Crystal & Symmetry & Case & Theory & Result \\
\hline
gallium monophosphide (GaP) & No. 136 & temperature: 300, bands: hse06, carriers: holes, doping: 19 & AMSET (r²SCAN's bands fitted to HSE06's, with spin-orbit coupling) & AMSET thermopower at room temperature for 10¹⁹ cm⁻³ hole doping 307 uV/K; (S²σ)_max for hole doping (AMSET, T = 300 K) 22.2 μW/(cm K²); doping-optimised p-type AMSET power factor along the most favourable axis at room temperature 24.6 μW/(cm K²); p-type power factor anisotropy at room temperature (AMSET, best-axis peak over worst-axis value at the same doping) 1.4; peak p-type ZT at room temperature with an assumed lattice thermal conductivity 0.43 \\
NaSn3P3 & No. 26 & temperature: 300, bands: hse06, carriers: holes, doping: 19 & AMSET without the carriers' screening of phonons (r²SCAN's bands fitted to HSE06's, with spin-orbit coupling) & AMSET thermopower at room temperature for 10¹⁹ cm⁻³ hole doping 352 uV/K; (S²σ)_max for hole doping (AMSET, T = 300 K) 9.4 μW/(cm K²); doping-optimised p-type AMSET power factor along the most favourable axis at room temperature 11.7 μW/(cm K²); p-type power factor anisotropy at room temperature (AMSET, best-axis peak over worst-axis value at the same doping) 2.3; peak p-type ZT at room temperature with an assumed lattice thermal conductivity 0.24 \\
RbTlCu2O2 & P-4m2 & temperature: 300, bands: hse06, carriers: holes, doping: 19 & AMSET without the carriers' screening of phonons (r²SCAN's bands fitted to HSE06's, with spin-orbit coupling) & AMSET thermopower at room temperature for 10¹⁹ cm⁻³ hole doping 414 uV/K; (S²σ)_max for hole doping (AMSET, T = 300 K) 2.9 μW/(cm K²); doping-optimised p-type AMSET power factor along the most favourable axis at room temperature 3.7 μW/(cm K²); p-type power factor anisotropy at room temperature (AMSET, best-axis peak over worst-axis value at the same doping) 3.3; peak p-type ZT at room temperature with an assumed lattice thermal conductivity 0.08 \\
caesium antimony bromide (Cs3Sb2Br9) & No. 164 & temperature: 300, bands: hse06, carriers: holes, doping: 19 & AMSET (r²SCAN's bands fitted to HSE06's, with spin-orbit coupling) & AMSET thermopower at room temperature for 10¹⁹ cm⁻³ hole doping 343 uV/K \\
InBP2 & No. 122 & temperature: 300, bands: hse06, carriers: holes, doping: 19 & AMSET without the carriers' screening of phonons (r²SCAN's bands fitted to HSE06's, with spin-orbit coupling) & AMSET thermopower at room temperature for 10¹⁹ cm⁻³ hole doping 279 uV/K \\